Task: estimate the DFT (PBEsol) result for a two-dimensional structure of HfVS2Se2 (remark: doubtful).
Answer: work function Φ 5.6 eV

Q: What does r²SCAN+D3(BJ) give for monoclinic GeS2 [P2_1/c, no. 14]?
A: The average electron effective mass is 0.75 mₑ.

Q: What does DFT (PBEsol) give for Pb2HgS2I2 [C2/m]?
A: The lowest ω_opt(Γ) (< 0 if imaginary) is 30.41 cm-1.

Task: estimate the HSE06 hybrid DFT result for the (100) surface plane of orthorhombic Zr2Zn3 [Fdd2, no. 43] (9.3 Å film) (remark: doubtful: it includes the strain energy of another functional's geometry).
Answer: surface formation energy 1.8 J/m²

Q: What does rSCAN give for tetragonal Sr2MoWO8 [I-4m2, no. 119] (remark: doubtful: it includes the strain energy of another functional's geometry)?
A: The formation energy from the elements is -2.8 eV per atom.

Task: estimate the SOGGA result for Cl substituting for Se (6-fold site) in K2PbZrSe4 [P2/m] (1 in 16) (remark: doubtful).
Answer: calculated largest eigenvalue gap in the neighborhood of the Fermi level 0.442 eV

Q: What does HSE06+D3 give for monoclinic Hf2TeSeH2I2 [Pm, no. 6]?
A: The ΔE_mix vs. R3m HfTeHI and R3m HfSeHI is 2.223 meV/atom.

Q: What does AM05 give for the (100) surface of TaRuRhGa [I-4m2] (4.1 Å film)?
A: The density of electronic states g(E) within roughly 0.2 eV on either side of the Fermi level is 0.835 states/eV per atom.

Task: estimate the r2SCAN meta-GGA result for the (010) surface plane of monoclinic Sc2RhGeSi [C2/m, no. 12] (8.0 Å film).
Answer: surface formation energy 2.0 J/m²

Task: estimate the r2SCAN meta-GGA result for a substitutional Ag impurity at the Ni site (next to 2 In, 8 Ni and 2 Ta) in tetragonal TaNi6In [P4/mmm, no. 123] (1 in 24).
Answer: a 3.675 Å, cell length c 7.396 Å, average distance from the dopant site to its 12 nearest neighbors 2.665 Å and per-atom volume change ΔV/V0 1.828 %

Task: estimate the DFT (PBEsol) result for the (100) surface plane of tetragonal BaCoRhGe2 [I-4m2, no. 119] (6.1 Å film).
Answer: work function Φ 3.4 eV

Task: estimate the SOGGA result for the (010) surface plane of monoclinic YPt2In [P2_1/m, no. 11] (6.5 Å film) (remark: doubtful: it includes the strain energy of another functional's geometry).
Answer: surface formation energy 1.6 J/m²

Q: What does HSE06 hybrid DFT give for tetragonal Ca2Cu4Ga3Si [P-4m2, no. 115]?
A: The density of electronic states g(E) within roughly 0.4 eV on either side of the Fermi level is 0.338 states/eV per atom.

Q: What does rev-vdW-DF2 give for monoclinic Ba3HfZr2P6 [C2/m, no. 12]?
A: The density of electronic states g(E) within roughly 0.4 eV on either side of the Fermi level is 0.220 states/eV per atom.

Task: estimate the HSE06 hybrid DFT result for tetragonal LiSrBi [P4/nmm, no. 129].
Answer: calculated energy band gap 1.2 eV

Q: What does r2SCAN meta-GGA give for the (010) surface plane of monoclinic PtNiGe2 [P2_1/m, no. 11] (5.4 Å film)?
A: The average distance from each atom to its closest neighbor is 2.354 Å, the z_max − z_min of the slab's atomic positions is 3.562 Å and the closest atom–atom distance is 2.292 Å.

Task: estimate the EV93 result for a (110)-oriented film of CaMgY2 (about 8 Å thick (on the ordered crystal's own axes), with Na for the outermost Ca).
Answer: density of electronic states g(E) within roughly 0.2 eV on either side of the Fermi level 1.338 states/eV per atom

Task: estimate the r²SCAN+D3(BJ) result for a neutral S vacancy (site 1 of 4) in Hf3Zr2S8Te2 [P-3m1] (45-atom cell).
Answer: average outward movement of the atoms coordinating the defect site 0.237 Å and maximum atomic displacement in the host lattice 0.240 Å

Q: What does r2SCAN meta-GGA give for a neutral Ag antisite on the Se site in monoclinic Y4AgSeS2 [P2/m, no. 10] (32-atom cell)?
A: The average outward movement of the atoms coordinating the defect site is 0.031 Å and the maximum atomic displacement in the host lattice is 0.213 Å.

Task: estimate the SCAN+rVV10 result for the (100) surface plane of triclinic Sn2HgBi2 [P-1, no. 2] (17.6 Å film).
Answer: work function Φ 4.3 eV

Task: estimate the DFT (PBEsol) result for tetragonal Sc2Ir5P2 [P4/mmm, no. 123].
Answer: density of electronic states g(E) within roughly 0.4 eV on either side of the Fermi level 0.369 states/eV per atom

Q: What does HSE06 hybrid DFT give for the (100) surface plane of tetragonal SrRu2GeAs [I4mm, no. 107] (4.2 Å film)?
A: The density of electronic states g(E) within roughly 0.2 eV on either side of the Fermi level is 0.720 states/eV per atom.

Task: estimate the BLYP result for the (010) surface plane of monoclinic Ni7In3 [C2/m, no. 12] (5.7 Å film) (remark: doubtful: it includes the strain energy of another functional's geometry).
Answer: surface formation energy 1.0 J/m²

Task: estimate the r2SCAN meta-GGA result for rhombohedral La2ScAlO6 [R3, no. 146].
Answer: a 5.516 Å and cell length c 15.24 Å